First-principles data

formula	space group	system	functional	remark	result
Cu2MgO4	I41/a	C on O's site	r2SCAN with HSE06 band edges	further charges may be stable	unpaired electrons (charge +3) 1; unpaired electrons (charge +1) 1
orthorhombic CuNaS3Ti	#62	Nb-on-Ti substitution	r2SCAN with HSE06 band edges	-	unpaired electrons (charge +1) 0.00; unpaired electrons (charge 0) 1
ZnTe (zinc telluride)	-	Zr-on-Zn substitution	r2SCAN+rVV10 with HSE06 band edges	further charges may be stable	unpaired electrons (charge +2) 0.00; unpaired electrons (charge +1) 1; unpaired electrons (charge 0) 2; unpaired electrons (charge -2) 0.00
monoclinic Ge3Mg2O8	#12	Al-on-Ge substitution, Wyckoff position 2a (0, 0, 0)	r2SCAN with HSE06 band edges	further charges may be stable	unpaired electrons (charge 0) 1; unpaired electrons (charge -1) 0.00
Mg3HgS4	Pmn21	Li on Hg's site	r2SCAN with HSE06 band edges	-	unpaired electrons (charge +1) 0.00; unpaired electrons (charge 0) 1; unpaired electrons (charge -1) 0.00
monoclinic ZrMo2O8 (zirconium molybdate)	#12	Mo interstitial	r2SCAN+rVV10 with HSE06 band edges	further charges may be stable	unpaired electrons (charge 0) 0.00
orthorhombic In2Se3 (diindium triselenide)	#44	O-on-Se substitution, 4d site at (0, 0.35, 0.21)	r2SCAN+rVV10 with HSE06 band edges	-	unpaired electrons (charge +1) 1; unpaired electrons (charge 0) 0.00
kesterite CZGS	-	N-on-S substitution	r2SCAN with HSE06 band edges	-	unpaired electrons (charge 0) 1; unpaired electrons (charge -1) 0.00
LaY3O6	C2	La on Y's site, site 4c at 0.24 0.28 0.74	r2SCAN with HSE06 band edges	-	unpaired electrons (charge 0) 0.00; unpaired electrons (charge -1) 1
rhombohedral B2InO6Sc	#148	vacancy on the Sc sublattice	r2SCAN with HSE06 band edges	-	unpaired electrons (charge -2) 1; unpaired electrons (charge -3) 0.00
orthorhombic Al2Ca5P6	#55	Se-on-P substitution, 4h position, fractional coordinates 0.16, 0.1, 0.5	r2SCAN with HSE06 band edges	-	unpaired electrons (charge +1) 0.00; unpaired electrons (charge 0) 1; unpaired electrons (charge -1) 0.00
tetragonal Ba3BrInSe4	#140	Br on the Se site	r2SCAN+rVV10 with HSE06 band edges	-	unpaired electrons (charge +1) 0.00; unpaired electrons (charge 0) 1; unpaired electrons (charge -1) 0.00
monoclinic ErNaO2	#15	vacancy on the O sublattice, Wyck. 8f, x/a = 0.21, y/b = 0.44, z/c = 0.21	r2SCAN with HSE06 band edges	-	unpaired electrons (charge +2) 0.00; unpaired electrons (charge +1) 1; unpaired electrons (charge 0) 0.00
Zn3SeS2	Cc	Ce on Zn's site, site 4a at 0.02 0.24 0.5	r2SCAN with HSE06 band edges	further charges may be stable	unpaired electrons (charge +2) 0.00; unpaired electrons (charge +1) 1
monoclinic AgLa3O6	#10	Cl-on-O substitution, Wyckoff 4o, x = 0.14, y = 0.25, z = 0.83	r2SCAN with HSE06 band edges	-	unpaired electrons (charge +1) 0.00; unpaired electrons (charge 0) 1; unpaired electrons (charge -1) 0.00
tetragonal Li8N2Te	#109	vacancy on the N sublattice	r2SCAN with HSE06 band edges	-	unpaired electrons (charge +3) 0.00; unpaired electrons (charge +2) 1; unpaired electrons (charge +1) 0.00; unpaired electrons (charge 0) 1
β-lead tellurite	-	N-on-O substitution, Wyckoff position 4a (0.06, 0.88, 0.95)	r2SCAN with HSE06 band edges	-	unpaired electrons (charge +2) 1; unpaired electrons (charge +1) 0.00; unpaired electrons (charge -1) 0.00
orthorhombic CdCsHoTe3	#63	In-on-Cd substitution	r2SCAN+rVV10 with HSE06 band edges	-	unpaired electrons (charge +1) 0.00; unpaired electrons (charge 0) 1; unpaired electrons (charge -1) 0.00
Mg2Cd3TeS4	I-4m2	In on Cd's site, site 4e at 0 0 0.19	r2SCAN+rVV10 with HSE06 band edges	further charges may be stable	unpaired electrons (charge +1) 0.00; unpaired electrons (charge 0) 1
chalcopyrite zinc silicon phosphide	#122	P interstitial	r2SCAN with HSE06 band edges	-	unpaired electrons (charge +2) 1; unpaired electrons (charge +1) 0.00; unpaired electrons (charge 0) 1; unpaired electrons (charge -1) 0.00
K3Na2SnP3	Cmce	K on Na's site, site 8d at 0.24 0 0	r2SCAN+rVV10 with HSE06 band edges	-	unpaired electrons (charge +1) 1; unpaired electrons (charge 0) 0.00
β-boron trioxide	#36	Cu in an interstitial position	r2SCAN with HSE06 band edges	further charges may be stable	unpaired electrons (charge +2) 1; unpaired electrons (charge +1) 0.00; unpaired electrons (charge -1) 0.00
olivine-type magnesium thioaluminate	-	N-on-S substitution, Wyck. 4c, x/a = 0.42, y/b = 0.25, z/c = 0.29	r2SCAN with HSE06 band edges	further charges may be stable	unpaired electrons (charge 0) 1; unpaired electrons (charge -1) 0.00
γ-BWO	-	Cr-on-W substitution	r2SCAN with HSE06 band edges	-	unpaired electrons (charge 0) 0.00; unpaired electrons (charge -1) 1; unpaired electrons (charge -2) 2; unpaired electrons (charge -3) 3; unpaired electrons (charge -4) 4
orthorhombic SrZrF6 (strontium hexafluorozirconate)	#67	O-on-F substitution, Wyck. pos. 8m, x/a = 0, y/b = 0.08, z/c = 0.15	r2SCAN with HSE06 band edges	-	unpaired electrons (charge +3) 0.00; unpaired electrons (charge +2) 1; unpaired electrons (charge 0) 1; unpaired electrons (charge -1) 0.00
monoclinic Ga6O14Sr5	#14	O interstitial	r2SCAN with HSE06 band edges	-	unpaired electrons (charge +1) 1; unpaired electrons (charge 0) 0.00; unpaired electrons (charge -2) 0.00
orthorhombic Hg2MgS3	#44	Cr-on-Mg substitution	r2SCAN+rVV10 with HSE06 band edges	-	unpaired electrons (charge +2) 2; unpaired electrons (charge +1) 3; unpaired electrons (charge 0) 4
monoclinic SbPO4 (antimony(III) phosphate)	#11	O interstitial	r2SCAN+rVV10 with HSE06 band edges	-	unpaired electrons (charge +2) 0.00; unpaired electrons (charge 0) 0.00; unpaired electrons (charge -1) 1; unpaired electrons (charge -2) 0.00
orthorhombic Al2O3 (aluminum oxide)	#60	F-on-O substitution, Wyck. 4c, x/a = 0, y/b = 0.95, z/c = 0.25	r2SCAN with HSE06 band edges	further charges may be stable	unpaired electrons (charge +1) 0.00; unpaired electrons (charge 0) 1
4H-SiC	P63mc	Rh on C's site, site 2a at 0 0 0.19	r2SCAN with HSE06 band edges	-	unpaired electrons (charge +1) 0.00; unpaired electrons (charge 0) 1; unpaired electrons (charge -1) 0.00
petedunnite (CaO6Si2Zn)	#15	Zn on the Ca site	r2SCAN with HSE06 band edges	-	unpaired electrons (charge 0) 0.00; unpaired electrons (charge -1) 1; unpaired electrons (charge -2) 0.00
orthorhombic BaCu2Se2	#62	vacancy on the Se sublattice, Wyck. 4c, x/a = 0.34, y/b = 0.25, z/c = 0.46	r2SCAN with HSE06 band edges	-	unpaired electrons (charge +2) 0.00; unpaired electrons (charge 0) 0.00; unpaired electrons (charge -1) 1; unpaired electrons (charge -2) 0.00